{"compound": "Nb2Ti2La2Ba3O15", "space_group": "P-3m1, No. 164", "method": "r2SCAN", "mass density [g/cm³]": 6.24}
{"compound": "Fe21Al2B6", "space_group": "Fm-3m", "method": "r2SCAN", "mass density [g/cm³]": 7.05}
{"compound": "Pt4Sr2Sb3As", "space_group": "P-4m2, No. 115", "method": "r2SCAN", "mass density [g/cm³]": 10.3}
{"compound": "CsSrVO4", "space_group": "P21/m", "method": "r2SCAN", "remark": "elastically unstable", "mass density [g/cm³]": 3.97}
{"compound": "Hf3Sr4O10", "space_group": "Cmce, No. 64", "method": "r2SCAN", "mass density [g/cm³]": 7.15}
{"compound": "Ba3Sr2Ca2", "space_group": "C2/m", "method": "r2SCAN", "mass density [g/cm³]": 2.77}
{"compound": "YNbO8Se2", "space_group": "Cmce, No. 64", "method": "r2SCAN", "mass density [g/cm³]": 4.77}
{"compound": "VCaCsO4", "space_group": "P21/m, No. 11", "method": "r2SCAN", "remark": "elastically unstable", "mass density [g/cm³]": 3.65}